DFT results

We ran HSE06+D3 on orthorhombic AsIn3SSe2 (Pmn21, orthorhombic) and found that its calculated band gap Eg is 1.69 eV.
We ran linear response in PBEsol on rhombohedral PoSnTh2 (R-3m, rhombohedral) and found that its electron-phonon coupling constant λ is 0.34.
We ran r2SCAN+rVV10 on NdAsTe (Pnma) (remark: 4f moments left out) and found that its magnetic moment per atom is 0.00 μB per atom.
We ran HSE06 hybrid DFT on tetragonal CdGeLi2Te4 (I-4, tetragonal) and found that its calculated minimum direct band gap is 2.06 eV.